Mo2SSe2Te in P-6m2, Mo(Se)^{×} (site 1 of 2), 36-atom supercell; r²SCAN+rVV10 (remark: doubtful: the moment doesn't fit the electron count, so bands are partly filled on this k-mesh); M_tot per cell 1.375 μ_B; max. atomic spin moment ms 1.039 μ_B